{"compound": "BaIr2GaGe", "space_group": "P4/nmm, no. 129", "method": "r2SCAN meta-GGA", "ε″ (interband, 3 eV)": 12, "ε″ (interband, 5 eV)": 6.5}